Computed values

DFT-PBEsol gives Ti2Fe2RhCuAl2 (P-4m2) a ΔE_f of -0.56 eV/atom.
mBEEF gives LiGe2As3 (No. 44) (remark: doubtful: it includes the strain energy of another functional's geometry) a ΔE_f of -0.23 eV/atom.
MS-B86bl gives Cu5Ag5Sn2 (No. 47) (remark: doubtful: it includes the strain energy of another functional's geometry) a ΔE_f of 0.02 eV/atom.
DFT (LDA) gives BiTe2I4 (No. 2) a ΔE_f of -0.55 eV/atom.
AM05 predicts that Hg3Zn3SSe5 (No. 156) (remark: doubtful: it includes the strain energy of another functional's geometry) has a ΔE_f of -0.39 eV/atom.
DFT-PBEsol predicts that LiAgIn2Sn2Se8 (No. 44) has a ΔE_f of -0.49 eV/atom.
DFT-PBEsol gives BaKNiF6 (No. 149) a ΔE_f of -2.61 eV/atom.
DFT-HSE06 gives Au3VS3Te (No. 160) a ΔE_f of -0.32 eV/atom.